compound; system; theory; E_LUMO − E_vac of the slab after reaction, with any gaseous byproduct removed [eV]
β-Si3N4(0001) with NH2 at 6.0 × 10¹⁴ cm⁻² and NH at 6.0 × 10¹⁴ cm⁻²; "reaction B-N-H* + AlCl3 → B-N-AlCl2* + HCl (next cycle's ligand exchange; following N-H* + BCl3 → N-BCl2* + HCl and then N-BCl2* + NH3 → N-BCl(NH2)* + HCl and then N-BCl(NH2)* + NH3 → N-B(NH2)2* + HCl; the grafted B is bonded to one NH of the surface), 1.50 nm² surface cell"; HSE06-D3(BJ)//r2SCAN+rVV10; -1.37